Relaxed structures from a DFT study of Bi on As's site at the As core of the perfect 60° dislocation in GaAs (F-43m)

They can include metastable forms and reference structures, such as a clean host or a free molecule. Learned potentials proposed many of the starting structures, and made any amorphous part.

The defect in the dipole's cell (As287BiGa288, charge +2), relaxed in r2SCAN:
576
Lattice="18.9511 -19.7375 -0.8986 22.6495 19.7375 0.508 0 0 16.0337" pbc="T T T"
As 24.825 -0.432 -0.226
As 23.014 -3.703 0.009
Ga 18.336 -2.875 -0.01
Ga 25.325 -2.87 0.014
Ga 23.183 -6.167 0.139
As 16.095 -3.749 0.079
As 20.636 -16.859 0.21
Ga 23.015 -16.018 0.205
As 23.187 -13.553 0.236
As 25.607 -10.269 0.23
Ga 20.931 -9.45 0.22
As 20.875 -6.988 0.159
As 27.96 -6.919 0.206
Ga 16.27 -6.191 0.218
As 30.338 -3.436 0.19
Ga 16.115 -16.037 0.266
As 16.277 -13.583 0.328
Ga 25.551 -12.761 0.251
Ga 18.58 -12.74 0.264
As 18.626 -10.283 0.266
Ga 27.955 -9.437 0.271
Ga 30.302 -5.992 0.273
Ga 14.073 -9.481 0.383
As 14.013 -7.059 0.385
Ga 11.64 -3.007 0.41
As 11.119 -0.635 0.378
As 11.789 -10.295 0.513
Ga 32.875 -2.743 0.495
Ga 9.479 -6.376 0.62
As 7.164 -7.054 0.725
As 9.472 -3.996 0.749
As 40.421 -0.436 0.664
As 33.5 -0.322 0.742
Ga 35.908 0.439 0.694
As 36.456 2.863 0.839
Ga 5.147 -2.889 0.873
Ga 8.044 0.146 1.044
Ga 1.188 0.442 1.046
Ga 32.141 3.966 1.01
Ga 34.447 7.038 0.961
As 5.634 -0.479 1.067
Bi 8.892 2.719 1.129
As 29.905 3.107 1.15
As 32.134 6.353 1.065
Ga 27.566 7.073 1.244
Ga 29.818 10.277 1.165
Ga 11.566 3.523 1.291
As 11.354 6.045 1.257
Ga 13.678 6.958 1.331
As 13.672 9.468 1.277
As 27.525 9.493 1.259
Ga 25.326 13.576 1.339
Ga 25.454 3.741 1.419
As 18.411 6.154 1.411
As 25.317 6.186 1.357
Ga 20.716 6.981 1.407
As 20.671 9.443 1.378
Ga 16.014 10.283 1.35
Ga 22.973 10.276 1.352
As 23.024 12.733 1.38
As 16.07 12.768 1.355
Ga 18.428 13.56 1.397
As 25.487 16.026 1.42
As 14.449 -0.536 1.548
As 16.268 2.841 1.469
As 23.217 2.859 1.511
Ga 18.569 3.688 1.498
As 18.623 16.023 1.459
Ga 20.994 16.864 1.465
Ga 16.682 0.393 1.669
Ga 23.626 0.42 1.736
As 21.365 -0.437 1.752
As 28.275 -0.36 1.776
As 19.517 -3.712 2.018
Ga 21.797 -2.878 1.982
As 26.605 -3.656 2.062
Ga 14.93 -2.922 2.064
Ga 28.952 -2.773 2.122
Ga 30.27 0.899 2.07
Ga 19.526 -16.022 2.22
Ga 22.039 -12.73 2.242
As 22.094 -10.264 2.228
Ga 24.425 -9.446 2.223
As 17.422 -7.01 2.224
As 24.389 -6.971 2.159
Ga 19.702 -6.168 2.154
Ga 26.719 -6.136 2.185
As 17.192 -16.885 2.259
As 19.709 -13.563 2.263
Ga 15.183 -12.73 2.344
As 29.121 -10.313 2.296
Ga 17.487 -9.458 2.274
As 31.478 -6.884 2.309
As 15.202 -10.295 2.374
Ga 12.873 -6.265 2.405
As 12.746 -3.852 2.392
Ga 10.644 -9.528 2.539
Ga 33.856 -6.123 2.455
As 34.015 -3.638 2.507
As 10.618 -7.132 2.598
Ga 36.449 -2.865 2.569
As 36.966 -0.434 2.688
Ga 39.344 0.418 2.676
Ga 6.074 -6.218 2.753
Ga 8.46 -3.129 2.809
Ga 32.57 0.724 2.79
As 6.154 -3.789 2.858
Ga 35.46 3.786 2.861
As 35.542 6.207 2.946
As 2.257 -0.413 3.049
As 33.171 3.08 2.984
As 9.032 -0.77 3.107
Ga 4.632 0.438 3.087
As 5.163 2.871 3.126
Ga 31 7.112 3.091
As 30.968 9.512 3.148
Ga 28.767 3.903 3.17
As 7.748 6.151 3.185
As 28.721 6.309 3.232
Ga 10.145 6.896 3.242
Ga 7.579 3.676 3.252
As 24.114 9.453 3.349
Ga 12.491 10.324 3.261
Ga 26.395 10.3 3.279
As 26.425 12.736 3.329
Ga 13.159 0.239 3.438
As 12.733 2.717 3.354
As 26.603 2.911 3.43
As 14.893 6.131 3.36
As 21.886 6.158 3.417
Ga 17.217 6.972 3.403
Ga 24.165 7.004 3.365
As 17.186 9.449 3.364
Ga 19.513 10.265 3.382
As 19.574 12.731 3.399
Ga 21.901 13.564 3.394
Ga 24.428 16.889 3.441
As 19.774 2.859 3.529
Ga 15.035 3.647 3.45
Ga 22.05 3.702 3.5
As 22.096 16.024 3.462
As 17.9 -0.441 3.72
Ga 20.164 0.413 3.716
Ga 27.048 0.495 3.728
As 24.825 -0.432 3.782
As 23.014 -3.703 4.017
Ga 18.336 -2.875 3.999
Ga 25.325 -2.87 4.022
Ga 23.183 -6.167 4.147
As 16.095 -3.749 4.088
As 20.618 -16.859 4.226
Ga 22.99 -16.02 4.227
As 23.186 -13.552 4.249
As 25.603 -10.25 4.247
Ga 20.93 -9.449 4.229
As 20.875 -6.987 4.167
As 27.96 -6.916 4.215
Ga 16.27 -6.191 4.227
As 30.338 -3.435 4.198
Ga 16.115 -16.037 4.274
As 16.276 -13.583 4.336
Ga 18.579 -12.74 4.273
Ga 25.546 -12.732 4.274
As 18.626 -10.283 4.274
Ga 27.956 -9.434 4.281
Ga 30.302 -5.991 4.282
Ga 14.072 -9.481 4.392
As 14.013 -7.059 4.394
Ga 11.647 -3.019 4.417
As 11.133 -0.647 4.379
As 11.789 -10.295 4.522
Ga 32.875 -2.743 4.504
Ga 9.483 -6.388 4.633
As 7.165 -7.056 4.735
As 40.416 -0.437 4.675
Ga 35.907 0.439 4.703
As 9.483 -4.011 4.768
As 33.5 -0.322 4.75
As 36.456 2.862 4.847
Ga 5.17 -2.859 4.885
Ga 32.141 3.966 5.017
Ga 34.447 7.038 4.97
As 5.705 -0.443 5.082
Ga 8.13 0.334 5.073
Ga 1.183 0.441 5.059
As 32.134 6.353 5.073
As 8.813 2.749 5.185
As 29.905 3.107 5.157
Ga 29.818 10.275 5.174
Ga 11.36 3.466 5.285
As 11.32 6.01 5.266
Ga 13.66 6.927 5.338
Ga 27.567 7.072 5.253
As 13.66 9.447 5.285
As 27.525 9.492 5.269
Ga 25.333 13.587 5.348
Ga 25.454 3.741 5.428
As 18.413 6.155 5.421
As 25.317 6.186 5.366
Ga 20.718 6.983 5.416
As 20.673 9.445 5.387
Ga 16.005 10.272 5.359
Ga 22.976 10.28 5.361
As 23.03 12.738 5.389
As 16.065 12.76 5.364
Ga 18.424 13.555 5.405
As 25.504 16.04 5.43
As 16.278 2.839 5.491
As 23.217 2.859 5.52
Ga 18.576 3.69 5.513
As 18.62 16.02 5.468
Ga 20.991 16.862 5.474
As 14.448 -0.536 5.561
Ga 16.683 0.39 5.68
Ga 23.626 0.42 5.744
As 21.365 -0.436 5.76
As 28.274 -0.36 5.784
As 19.517 -3.711 6.026
Ga 21.797 -2.877 5.99
As 26.605 -3.655 6.071
Ga 14.932 -2.922 6.074
Ga 28.952 -2.773 6.13
Ga 30.27 0.899 6.077
Ga 19.516 -16.02 6.234
Ga 22.036 -12.728 6.25
As 22.092 -10.262 6.238
Ga 24.42 -9.437 6.238
As 17.422 -7.009 6.232
As 24.387 -6.964 6.17
Ga 19.702 -6.167 6.162
Ga 26.718 -6.135 6.194
As 17.185 -16.885 6.271
As 19.706 -13.561 6.273
As 29.118 -10.316 6.304
Ga 17.486 -9.457 6.282
As 31.477 -6.888 6.317
Ga 15.182 -12.73 6.352
As 15.202 -10.295 6.382
Ga 12.875 -6.266 6.415
As 12.748 -3.854 6.404
Ga 10.646 -9.532 6.55
Ga 33.854 -6.125 6.463
As 34.013 -3.64 6.515
As 10.622 -7.136 6.611
Ga 36.447 -2.866 6.578
As 36.963 -0.435 6.698
Ga 39.341 0.418 6.686
Ga 6.077 -6.211 6.761
Ga 8.465 -3.098 6.798
Ga 32.569 0.725 6.798
As 6.162 -3.78 6.865
Ga 35.459 3.785 6.868
As 33.17 3.08 6.992
As 35.542 6.206 6.953
As 9.045 -0.73 7.099
As 2.265 -0.414 7.054
Ga 4.642 0.439 7.082
As 5.193 2.867 7.116
Ga 31.001 7.111 7.1
Ga 7.646 3.623 7.166
Ga 28.769 3.902 7.179
As 7.755 6.117 7.172
As 28.721 6.308 7.24
Ga 10.136 6.894 7.247
As 30.969 9.511 7.157
As 12.671 2.711 7.326
Ga 12.489 10.319 7.269
Ga 26.397 10.304 7.288
As 26.429 12.74 7.337
Ga 13.148 0.243 7.443
As 26.605 2.911 7.438
Ga 14.994 3.64 7.439
As 14.883 6.125 7.368
As 21.887 6.159 7.426
Ga 17.21 6.967 7.41
Ga 24.167 7.006 7.374
As 17.182 9.444 7.372
As 24.116 9.455 7.358
Ga 19.51 10.263 7.39
As 19.573 12.729 7.407
Ga 21.901 13.564 7.402
Ga 24.431 16.89 7.448
As 19.778 2.858 7.54
Ga 22.052 3.703 7.51
As 22.097 16.023 7.469
As 17.901 -0.441 7.731
Ga 20.166 0.412 7.726
Ga 27.049 0.495 7.737
As 24.826 -0.432 7.79
As 23.013 -3.699 8.026
Ga 18.338 -2.875 8.008
Ga 25.325 -2.869 8.03
As 16.097 -3.749 8.097
As 20.632 -16.859 8.226
Ga 23.012 -16.023 8.22
As 25.605 -10.267 8.247
Ga 20.927 -9.447 8.237
As 20.874 -6.985 8.176
As 27.959 -6.919 8.223
Ga 16.272 -6.191 8.236
Ga 23.18 -6.16 8.155
As 30.337 -3.438 8.206
Ga 16.108 -16.036 8.283
As 16.273 -13.582 8.345
As 23.187 -13.555 8.252
Ga 25.552 -12.758 8.267
Ga 18.576 -12.737 8.281
As 18.623 -10.281 8.283
Ga 27.953 -9.437 8.288
Ga 30.301 -5.994 8.289
Ga 14.074 -9.483 8.401
As 14.016 -7.06 8.403
Ga 11.645 -3.014 8.424
As 11.134 -0.642 8.396
As 11.793 -10.3 8.53
Ga 32.873 -2.744 8.512
Ga 9.479 -6.373 8.635
As 7.165 -7.053 8.742
As 40.42 -0.437 8.681
Ga 35.904 0.439 8.711
As 9.473 -3.992 8.763
As 33.497 -0.323 8.759
Ga 5.172 -2.856 8.892
As 36.45 2.863 8.857
Ga 32.141 3.965 9.026
Ga 34.449 7.034 8.978
As 5.706 -0.44 9.086
Ga 8.132 0.33 9.083
Ga 1.189 0.441 9.062
As 32.134 6.352 9.082
As 8.821 2.742 9.154
As 29.905 3.107 9.166
Ga 29.819 10.277 9.181
Ga 11.358 3.456 9.29
As 11.315 6.005 9.271
Ga 13.653 6.924 9.347
Ga 27.568 7.074 9.261
As 13.659 9.445 9.294
As 27.526 9.494 9.276
Ga 25.458 3.741 9.436
As 18.409 6.153 9.428
As 25.319 6.186 9.374
Ga 20.715 6.981 9.424
As 20.672 9.443 9.394
Ga 16.003 10.27 9.367
Ga 22.975 10.28 9.369
As 23.03 12.738 9.397
As 16.064 12.758 9.372
Ga 18.423 13.554 9.413
Ga 25.333 13.588 9.356
As 25.506 16.041 9.437
As 16.257 2.837 9.485
As 23.222 2.859 9.527
Ga 18.561 3.688 9.514
As 18.62 16.02 9.476
Ga 20.992 16.862 9.482
As 14.445 -0.535 9.567
Ga 16.679 0.39 9.687
As 21.367 -0.437 9.769
As 28.275 -0.36 9.792
Ga 23.627 0.419 9.753
As 19.518 -3.711 10.035
Ga 21.798 -2.877 10.001
As 26.605 -3.655 10.079
Ga 14.931 -2.921 10.081
Ga 28.952 -2.773 10.139
Ga 30.269 0.899 10.087
Ga 19.517 -16.02 10.231
As 22.092 -10.262 10.243
Ga 24.42 -9.437 10.233
As 17.422 -7.009 10.242
As 24.387 -6.964 10.173
Ga 19.702 -6.167 10.172
Ga 26.718 -6.135 10.202
As 17.185 -16.885 10.273
As 19.706 -13.561 10.278
Ga 22.036 -12.728 10.254
As 29.118 -10.316 10.311
Ga 17.486 -9.457 10.292
As 31.477 -6.888 10.325
Ga 15.182 -12.73 10.362
As 15.202 -10.295 10.393
Ga 12.875 -6.265 10.422
As 12.747 -3.853 10.409
Ga 33.854 -6.125 10.471
As 34.013 -3.64 10.523
Ga 10.646 -9.532 10.552
As 10.622 -7.136 10.607
Ga 36.447 -2.866 10.585
As 36.963 -0.435 10.704
Ga 39.34 0.418 10.69
Ga 6.077 -6.211 10.768
Ga 8.461 -3.096 10.804
Ga 32.569 0.725 10.808
As 6.16 -3.781 10.873
Ga 35.459 3.785 10.88
As 33.17 3.08 11.002
As 35.542 6.206 10.965
As 9.04 -0.73 11.112
As 2.265 -0.414 11.06
Ga 4.641 0.439 11.085
As 5.192 2.866 11.12
Ga 7.645 3.622 11.129
Ga 31.001 7.111 11.108
Ga 28.768 3.902 11.187
As 7.755 6.116 11.176
As 28.721 6.308 11.248
As 30.969 9.511 11.164
As 12.671 2.708 11.334
Ga 10.135 6.893 11.251
Ga 12.488 10.318 11.276
Ga 26.397 10.303 11.295
As 26.428 12.74 11.345
As 26.604 2.911 11.447
Ga 14.994 3.64 11.445
As 14.882 6.124 11.375
As 21.888 6.159 11.432
Ga 17.211 6.966 11.418
Ga 24.166 7.005 11.381
As 17.182 9.444 11.38
As 24.115 9.455 11.365
Ga 19.51 10.263 11.398
As 19.573 12.729 11.415
Ga 21.901 13.564 11.409
Ga 13.147 0.24 11.453
As 19.779 2.858 11.539
Ga 22.053 3.703 11.513
As 22.098 16.023 11.477
Ga 24.432 16.889 11.454
As 17.901 -0.442 11.737
Ga 20.165 0.412 11.733
Ga 27.049 0.494 11.745
As 24.826 -0.433 11.799
As 23.015 -3.703 12.035
Ga 18.337 -2.875 12.016
Ga 25.325 -2.87 12.039
As 16.095 -3.749 12.105
As 20.619 -16.859 12.227
Ga 22.991 -16.02 12.215
As 25.602 -10.248 12.245
Ga 20.93 -9.449 12.245
As 20.875 -6.987 12.185
As 27.96 -6.916 12.231
Ga 16.27 -6.19 12.244
Ga 23.183 -6.168 12.164
As 30.338 -3.435 12.214
Ga 16.115 -16.037 12.291
As 23.186 -13.552 12.256
Ga 18.579 -12.74 12.29
Ga 25.545 -12.73 12.259
As 18.626 -10.283 12.292
Ga 27.956 -9.434 12.295
Ga 30.302 -5.991 12.297
As 16.276 -13.583 12.354
Ga 14.072 -9.481 12.41
As 14.013 -7.058 12.413
Ga 11.645 -3.016 12.432
As 11.131 -0.644 12.405
As 11.789 -10.294 12.539
Ga 32.875 -2.743 12.52
Ga 9.482 -6.39 12.635
As 7.164 -7.057 12.748
As 40.416 -0.437 12.687
Ga 35.908 0.439 12.72
As 9.48 -4.013 12.753
As 33.5 -0.322 12.768
Ga 5.17 -2.862 12.901
As 36.456 2.862 12.865
Ga 32.141 3.966 13.036
Ga 34.447 7.039 12.988
As 5.701 -0.444 13.09
Ga 8.12 0.334 13.093
Ga 1.182 0.441 13.065
As 8.812 2.748 13.122
As 32.134 6.353 13.091
As 29.905 3.107 13.176
Ga 29.817 10.274 13.189
Ga 11.363 3.465 13.298
As 11.32 6.009 13.276
Ga 27.567 7.072 13.269
As 13.66 9.447 13.302
As 27.524 9.491 13.284
Ga 25.454 3.74 13.444
As 18.413 6.154 13.435
As 25.317 6.185 13.382
Ga 13.66 6.927 13.357
Ga 20.718 6.983 13.431
As 20.673 9.445 13.402
Ga 16.005 10.271 13.375
Ga 22.976 10.28 13.376
As 23.029 12.738 13.405
As 16.065 12.759 13.38
Ga 18.424 13.555 13.421
Ga 25.332 13.587 13.364
As 25.504 16.039 13.445
As 16.281 2.838 13.48
As 23.217 2.859 13.536
Ga 18.577 3.689 13.516
As 18.619 16.02 13.483
Ga 20.991 16.862 13.488
As 14.446 -0.535 13.576
Ga 16.681 0.39 13.694
As 21.366 -0.437 13.777
As 28.275 -0.36 13.801
Ga 23.626 0.419 13.761
As 19.517 -3.712 14.043
Ga 21.797 -2.878 14.008
As 26.605 -3.656 14.088
Ga 14.929 -2.92 14.089
Ga 28.952 -2.773 14.147
Ga 30.27 0.899 14.095
Ga 19.526 -16.022 14.245
Ga 24.425 -9.446 14.249
As 17.422 -7.01 14.249
As 24.389 -6.971 14.185
Ga 19.702 -6.168 14.18
Ga 26.719 -6.136 14.211
As 17.192 -16.885 14.285
As 19.709 -13.563 14.288
Ga 22.039 -12.73 14.262
As 22.094 -10.264 14.253
As 29.121 -10.313 14.32
Ga 17.487 -9.458 14.299
As 31.478 -6.884 14.333
Ga 15.183 -12.73 14.37
As 15.202 -10.295 14.4
Ga 12.872 -6.262 14.432
As 12.743 -3.849 14.421
Ga 33.856 -6.123 14.479
As 34.015 -3.638 14.532
Ga 10.644 -9.526 14.565
As 10.617 -7.129 14.622
Ga 36.449 -2.865 14.594
As 36.966 -0.434 14.714
Ga 39.344 0.418 14.701
Ga 6.074 -6.216 14.775
Ga 8.473 -3.136 14.794
Ga 32.57 0.725 14.815
As 6.161 -3.787 14.879
Ga 35.46 3.786 14.886
As 33.171 3.081 15.01
Ga 7.573 3.682 15.033
As 35.542 6.207 14.972
As 9.047 -0.782 15.087
As 2.254 -0.414 15.065
Ga 4.628 0.436 15.08
As 5.163 2.87 15.112
Ga 31 7.112 15.117
Ga 28.767 3.902 15.196
As 7.746 6.155 15.161
As 30.968 9.513 15.173
As 12.733 2.719 15.319
As 28.721 6.309 15.257
Ga 10.145 6.895 15.256
Ga 12.491 10.324 15.284
Ga 26.395 10.301 15.303
Ga 15.035 3.646 15.437
As 14.892 6.131 15.384
As 21.886 6.158 15.441
Ga 17.216 6.972 15.425
Ga 24.165 7.004 15.39
As 17.186 9.448 15.388
As 24.114 9.454 15.374
Ga 19.513 10.265 15.406
As 19.574 12.731 15.423
As 26.426 12.736 15.353
Ga 21.901 13.564 15.417
Ga 13.148 0.241 15.464
As 26.603 2.911 15.455
Ga 22.05 3.702 15.524
As 22.095 16.023 15.484
Ga 24.427 16.888 15.461
As 19.775 2.859 15.551
As 17.901 -0.441 15.745
Ga 20.165 0.412 15.741
Ga 27.048 0.495 15.754
